GaAs, Te on the As site adjacent to Ga on the As site, most favourable atomic arrangement for each defect charge | DD-r2SCAN | lowest principal value of the elastic dipole (positive if it expands the crystal) (charge -1, Fermi level at the valence band top): 8.0 eV | middle principal value of the elastic dipole (positive if it expands the crystal) (charge -1, Fermi level at the valence band top): 8.2 eV | highest principal value of the elastic dipole (positive if it expands the crystal) (charge -1, Fermi level at the valence band top): 8.4 eV
β-Ga2O3, Mg on the Ga site adjacent to Ca on the Ga site, most favourable atomic arrangement for each defect charge | HSEsol (remark: not checked against measurements) | lowest principal value of the elastic dipole (positive if it expands the crystal) (charge 0): 6.6 eV | middle principal value of the elastic dipole (positive if it expands the crystal) (charge 0): 21.0 eV | highest principal value of the elastic dipole (positive if it expands the crystal) (charge 0): 25.1 eV
InP, interstitial Hf, in the lowest-lying minimum on its diffusion path | r²SCAN (remark: this method missed its lab check) | lowest principal value of the elastic dipole (positive if it expands the crystal) (charge +2, Fermi level at the valence band top): 9.8 eV | middle principal value of the elastic dipole (positive if it expands the crystal) (charge +2, Fermi level at the valence band top): 12.9 eV | highest principal value of the elastic dipole (positive if it expands the crystal) (charge +2, Fermi level at the valence band top): 15.0 eV
ferroelectric orthorhombic HfO2, Sc on the Hf site adjacent to N on the O site, most favourable atomic arrangement for each defect charge | HSE06 (remark: not checked against measurements) | lowest principal value of the elastic dipole (positive if it expands the crystal) (charge +2, Fermi level at the valence band top): -1.9 eV | middle principal value of the elastic dipole (positive if it expands the crystal) (charge +2, Fermi level at the valence band top): 6.0 eV | highest principal value of the elastic dipole (positive if it expands the crystal) (charge +2, Fermi level at the valence band top): 12.2 eV
diamond-cubic Ge [Fd-3m], Ir on Ge's site, in its lowest form at each charge | r²SCAN | lowest principal value of the elastic dipole (positive if it expands the crystal) (charge 0): -4.0 eV | middle principal value of the elastic dipole (positive if it expands the crystal) (charge 0): -3.1 eV | highest principal value of the elastic dipole (positive if it expands the crystal) (charge 0): 3.4 eV
monoclinic ZrO2 [#14], N on the O site adjacent to N on the O site, most favourable atomic arrangement for each defect charge | DD-r2SCAN (remark: the supercell may bias an open shell's anisotropy; not checked against measurements) | lowest principal value of the elastic dipole (positive if it expands the crystal) (charge +3, Fermi level at the valence band top): -0.7 eV | middle principal value of the elastic dipole (positive if it expands the crystal) (charge +3, Fermi level at the valence band top): 8.1 eV | highest principal value of the elastic dipole (positive if it expands the crystal) (charge +3, Fermi level at the valence band top): 8.5 eV
quartz (SiO2) [#154], P on the Si site adjacent to C on the O site, most favourable atomic arrangement for each defect charge | r²SCAN (remark: the supercell may bias an open shell's anisotropy; not checked against measurements) | lowest principal value of the elastic dipole (positive if it expands the crystal) (charge +1, Fermi level at the valence band top): -2.3 eV | middle principal value of the elastic dipole (positive if it expands the crystal) (charge +1, Fermi level at the valence band top): -1.3 eV | highest principal value of the elastic dipole (positive if it expands the crystal) (charge +1, Fermi level at the valence band top): 3.7 eV
GaN, Ir on the Ga site, most favourable atomic arrangement for each defect charge | r²SCAN (remark: not checked against measurements) | lowest principal value of the elastic dipole (positive if it expands the crystal) (charge +1, Fermi level at the valence band top): -0.1 eV | middle principal value of the elastic dipole (positive if it expands the crystal) (charge +1, Fermi level at the valence band top): 5.0 eV | highest principal value of the elastic dipole (positive if it expands the crystal) (charge +1, Fermi level at the valence band top): 11.3 eV
cubic Y2O3 [#206], N on the O site adjacent to N on the O site, most favourable atomic arrangement for each defect charge | HSE06 (remark: depends on the cell's size; not checked against measurements) | lowest principal value of the elastic dipole (positive if it expands the crystal) (charge +4, Fermi level at the valence band top): 7.8 eV | middle principal value of the elastic dipole (positive if it expands the crystal) (charge +4, Fermi level at the valence band top): 16.0 eV | highest principal value of the elastic dipole (positive if it expands the crystal) (charge +4, Fermi level at the valence band top): 20.1 eV
ZrSiO4 [#141], vacant Zr site adjacent to F on the O site, most favourable atomic arrangement for each defect charge | r²SCAN (remark: not checked against measurements) | lowest principal value of the elastic dipole (positive if it expands the crystal) (charge -1, Fermi level at the valence band top): -2.1 eV | middle principal value of the elastic dipole (positive if it expands the crystal) (charge -1, Fermi level at the valence band top): 8.0 eV | highest principal value of the elastic dipole (positive if it expands the crystal) (charge -1, Fermi level at the valence band top): 14.6 eV
zinc-blende CdTe [F-43m], P on Te's site next to a vacancy of Te, in the lowest form on its migration path | r²SCAN (remark: not checked against measurements) | lowest principal value of the elastic dipole (positive if it expands the crystal) (charge +1, Fermi level at the valence band top): 2.0 eV | middle principal value of the elastic dipole (positive if it expands the crystal) (charge +1, Fermi level at the valence band top): 2.0 eV | highest principal value of the elastic dipole (positive if it expands the crystal) (charge +1, Fermi level at the valence band top): 2.8 eV
rock-salt ZrN [#225], Cu on the Zr site | RPBE (remark: not checked against measurements) | lowest principal value of the elastic dipole (positive if it expands the crystal): -1.9 eV | middle principal value of the elastic dipole (positive if it expands the crystal): -1.9 eV | highest principal value of the elastic dipole (positive if it expands the crystal): -0.4 eV